We ran PBEsol on HSE06 bands+SOC on ScAgS2 [P3m1] and found that its mean mobility of electrons over crystal directions at 300 K is 21.41 cm²/(V s), its 300 K electron mobility parallel to the basal plane is 21.88 cm²/(V s) and its c-axis electron mobility at 300 K is 20.47 cm²/(V s).